Q: What does PBEsol give for trigonal Hg1 Mg1 Te2 [P3m1, #156]?
A: The elastic constant C13 is 26.29 GPa, the elastic constant C33 is 62.73 GPa, the elastic constant C44 is 9.84 GPa, the Poisson's ratio (Hill average) is 0.359, the longitudinal speed of sound in a polycrystal is 3.060 km/s and the transverse speed of sound in a polycrystal is 1.435 km/s.

Task: estimate the PBEsol result for tetragonal Mg1 Se3 Zn2 [I-4m2, #119].
Answer: elastic constant C13 48.77 GPa, elastic constant C33 79.36 GPa, elastic constant C44 28.92 GPa, Poisson's ratio (Hill average) 0.330, longitudinal speed of sound in a polycrystal 4.379 km/s and transverse speed of sound in a polycrystal 2.204 km/s

Task: estimate the PBEsol result for tetragonal Cl4 Cu2 Zn1 [I-42m, #121].
Answer: elastic constant C13 21.63 GPa, elastic constant C33 35.27 GPa, elastic constant C44 15.67 GPa, Poisson's ratio (Hill average) 0.318, longitudinal speed of sound in a polycrystal 3.167 km/s and transverse speed of sound in a polycrystal 1.637 km/s

Q: What does r2SCAN give for Ti4TaFe5 [P4/mmm] (remark: doubtful)?
A: The elastic constant C13 is 22.17 GPa, the elastic constant C33 is 255.8 GPa, the elastic constant C44 is 84.34 GPa, the largest spin moment on one atom is 1.199 μB, the Poisson's ratio (Hill average) is -0.124 and the longitudinal speed of sound in a polycrystal is 4.198 km/s.

Q: What does PBEsol give for tetragonal Fe2 Mn1 Ni2 [P4/mmm, #123] (remark: doubtful: it relaxed to a cell whose proportions differ from the given one's by over 8%)?
A: The elastic constant C13 is 153.1 GPa, the elastic constant C33 is 345.9 GPa, the elastic constant C44 is 160.5 GPa, the largest spin moment on one atom is 2.503 μB, the Poisson's ratio (Hill average) is 0.260 and the longitudinal speed of sound in a polycrystal is 6.385 km/s.

Task: estimate the PBEsol result for tetragonal H1 I2 K1 [I4/mcm, #140].
Answer: elastic constant C13 5.91 GPa, elastic constant C33 13.20 GPa, elastic constant C44 3.94 GPa, Poisson's ratio (Hill average) 0.277, longitudinal speed of sound in a polycrystal 2.272 km/s and transverse speed of sound in a polycrystal 1.261 km/s

Task: estimate the PBEsol result for VMoFe2 [P4/mmm].
Answer: elastic constant C13 182.5 GPa, elastic constant C33 432.2 GPa, elastic constant C44 110.6 GPa, Poisson's ratio (Hill average) 0.318, longitudinal speed of sound in a polycrystal 6.840 km/s and transverse speed of sound in a polycrystal 3.535 km/s

Q: What does PBEsol give for tetragonal Co5 Rh4 [I4/mmm, #139]?
A: The elastic constant C13 is 192.4 GPa, the elastic constant C33 is 351.9 GPa, the elastic constant C44 is 173.3 GPa, the largest spin moment on one atom is 1.620 μB, the Poisson's ratio (Hill average) is 0.284 and the longitudinal speed of sound in a polycrystal is 6.090 km/s.